Calculated properties

gas-phase dissociative electron attachment e⁻ + MoCl5(NMe3) → MoCl5⁻ + NMe3
functional: ωB97M-V//ωB97X-D3(BJ)
remark: not checked against measurements
thermochemical threshold E_th(0 K): -3.50 eV

gas-phase ion-pair formation e⁻ + GaMe(hfac) → Ga(hfac)⁻ + CH3⁺ + e⁻, hfac: hexafluoroacetylacetonato
functional: PBE0-D3(BJ)//ωB97X-D3(BJ)
remark: not checked against measurements
thermochemical threshold E_th(0 K): 9.58 eV

gas-phase dissociative attachment (e + Si(NH3) → NH3 + Si⁻)
functional: r2SCAN-D4//ωB97X-D3(BJ)
remark: not checked against measurements
thermochemical threshold E_th(0 K): -0.43 eV

the gas-phase ion-pair formation e⁻ + MoO2(NMe2) → MoO2⁻ + NMe2⁺ + e⁻
functional: r2SCAN-D4//ωB97X-D3(BJ)
remark: not checked against measurements; a ground state's spin is unsure; the ion is taken intact, though it has a lower isomer
thermochemical threshold E_th(0 K): 10.42 eV

gas-phase dissociative ionization e⁻ + CrO2HEt → CrO2H⁺ (rearranged) + C2H5 + 2 e⁻
functional: r2SCAN-D4//ωB97X-D3(BJ)
remark: not checked against measurements; the double hybrid and the other functionals disagree
thermochemical threshold E_th(0 K): 10.20 eV

the gas-phase dissociative ionization e⁻ + Y(NH2)3 → Y(NH2)2 + NH2⁺ + 2 e⁻
functional: CCSD(T)//ωB97X-D3(BJ)
remark: not checked against measurements
thermochemical threshold E_th(0 K): 15.30 eV

e + CH2FCF2 → H + C2HF3+ + 2e (dissociative ionization, gas phase), parent molecule: 1,1,2-trifluoroethyl radical
functional: B2GP-PLYP-D3(BJ)//ωB97X-D3(BJ)
remark: not checked against measurements
thermochemical threshold E_th(0 K): 11.74 eV

gas-phase negative ion formation via e⁻ + IrCl(PF3) → Ir(PF3) + Cl⁻
functional: B2GP-PLYP-D3(BJ)//ωB97X-D3(BJ)
remark: not checked against measurements
thermochemical threshold E_th(0 K): -0.29 eV

gas-phase dissociative electron attachment e⁻ + n-C5H12 → nBu + CH3⁻, parent molecule: pentane
functional: ωB97M-V//ωB97X-D3(BJ)
remark: not checked against measurements
thermochemical threshold E_th(0 K): 3.73 eV

gas-phase negative ion formation via e⁻ + WOCl3 → WOCl2 + Cl⁻
functional: ωB97M-V//ωB97X-D3(BJ)
remark: not checked against measurements; a ground state's spin is unsure
thermochemical threshold E_th(0 K): 0.16 eV

gas-phase dissociative electron attachment e⁻ + ZrCp(NH2)2 → Zr(NH2)2 + Cp⁻
functional: B2GP-PLYP-D3(BJ)//ωB97X-D3(BJ)
remark: not checked against measurements; a ground state's spin is unsure
thermochemical threshold E_th(0 K): 2.95 eV

gas-phase dissociative electron attachment e⁻ + SeCl(OiPr) → Se(OiPr)⁻ + Cl
functional: r2SCAN-D4//ωB97X-D3(BJ)
remark: not checked against measurements
thermochemical threshold E_th(0 K): 0.94 eV